Formula & Symmetry & Case & Theory & Remark & Result \\
\hline
Cr4Ga & I4/m & - & AM05 & - & density of states within about 0.4 eV of the Fermi level 0.689 states/eV per atom \\
CaMnSbH & P4/nmm & - & PBEsol & not the ground state & density of states within about 0.4 eV of the Fermi level 0.454 states/eV per atom; spin polarisation near the Fermi level -18.16 %; largest spin moment on one atom 2.122 μB \\
Y3PSbAs & Pmmn & 2/2 superlattice & MS1 & doubtful: the k-mesh, or the interpolation on it, may be too coarse & density of states within about 0.4 eV of the Fermi level 0.106 states/eV per atom \\
1T-PtSe2 & P-3m1 & - & rev-vdW-DF2 & - & density of states within about 0.4 eV of the Fermi level 0.301 states/eV per atom; shear modulus (Hill average) 36.60 GPa; Young's modulus (Hill average) 90.95 GPa; elastic constant C11 176.1 GPa; elastic constant C12 58.41 GPa; elastic constant C13 36.77 GPa \\
CsCl-type RhGa & - & - & LDA & - & density of states within about 0.4 eV of the Fermi level 0.455 states/eV per atom \\
YPt2B2C & I4/mmm & - & PBEsol & - & density of states within about 0.4 eV of the Fermi level 0.324 states/eV per atom \\
Ta-Co compound Ta2Co & I4/mcm & - & SCAN+rVV10 & - & density of states within about 0.4 eV of the Fermi level 0.857 states/eV per atom \\
Ag3Al & Pmmn & - & HSE06 & - & density of states within about 0.4 eV of the Fermi level 0.271 states/eV per atom \\
Mn-Co-Al-Ga compound MnCo3Al2Ga2 & P4/mmm & 4/4 superlattice & PBEsol & - & density of states within about 0.4 eV of the Fermi level 0.532 states/eV per atom; spin polarisation near the Fermi level -5.59 %; largest spin moment on one atom 2.115 μB; magnetocrystalline anisotropy (positive for an easy axis) 0.059 meV/atom; magnetocrystalline anisotropy per volume (positive for an easy axis) 0.815 MJ/m³; orbital moment of the most magnetic element 0.030 μB \\
HfRu2Cu & P4/mmm & - & r2SCAN & - & density of states within about 0.4 eV of the Fermi level 0.991 states/eV per atom \\
Ti-Ta-Cu compound TiTaCu & P4/nmm & - & MS0 & - & density of states within about 0.4 eV of the Fermi level 0.874 states/eV per atom \\
scandium titanium gallium germanide (Sc2Ti2GaGe) & P4mm & 1/1 superlattice & WC & - & density of states within about 0.4 eV of the Fermi level 1.057 states/eV per atom; largest spin moment on one atom 0.005 μB \\
BaSrFeRuO6 & F-43m & 1/1 superlattice & PBEsol+SOC & not the ground state & density of states within about 0.4 eV of the Fermi level 0.646 states/eV per atom; largest spin moment on one atom 3.728 μB; largest orbital moment on one atom, in size 0.057 μB \\
La-Sm-Mn-Ga compound LaSmMn2Ga2 & P4mm & 1/1 superlattice & MVS & - & density of states within about 0.4 eV of the Fermi level 1.101 states/eV per atom; spin polarisation near the Fermi level 39.04 %; largest spin moment on one atom 5.439 μB \\
Mn2Fe4SiGe & P4/mmm & 2/2 superlattice & PBEsol & - & density of states within about 0.4 eV of the Fermi level 0.882 states/eV per atom; spin polarisation near the Fermi level -18.85 %; largest spin moment on one atom 2.310 μB; magnetocrystalline anisotropy (positive for an easy axis) -0.074 meV/atom; magnetocrystalline anisotropy per volume (positive for an easy axis) -1.059 MJ/m³; orbital moment of the most magnetic element 0.019 μB \\
CoNiAu2Cu2In2 & Pmmm & 2/2 superlattice & HSE06 & not the ground state & density of states within about 0.4 eV of the Fermi level 0.271 states/eV per atom; spin polarisation near the Fermi level -6.80 %; largest spin moment on one atom 2.027 μB \\
SrPt2Ge & R-3m & - & PBEsol & - & density of states within about 0.4 eV of the Fermi level 0.437 states/eV per atom \\
La-Ce-Pt compound LaCePt8 & P4/mmm & 1/1 superlattice & LDA+SOC & - & density of states within about 0.4 eV of the Fermi level 1.238 states/eV per atom \\
AlB2-type VB2 & - & - & TASK & - & density of states within about 0.4 eV of the Fermi level 0.344 states/eV per atom \\
Ti-Ni-Pt compound Ti4NiPt & P4/mmm & 1/1 superlattice & LDA & - & density of states within about 0.4 eV of the Fermi level 0.850 states/eV per atom \\
Zr-Rh-Fe compound Zr4RhFe & I422 & - & PBEsol & - & density of states within about 0.4 eV of the Fermi level 1.169 states/eV per atom \\
MnFeNi4GaSi & P4/mmm & 3/3 superlattice & PBEsol & - & density of states within about 0.4 eV of the Fermi level 0.762 states/eV per atom; spin polarisation near the Fermi level -38.69 %; largest spin moment on one atom 3.197 μB \\
Hf-Nb-Cr compound HfNbCr4 & F-43m & - & WC & - & density of states within about 0.4 eV of the Fermi level 0.795 states/eV per atom \\
Nb-W-Al compound NbW2Al & P4/mmm & - & r2SCAN & - & density of states within about 0.4 eV of the Fermi level 0.678 states/eV per atom \\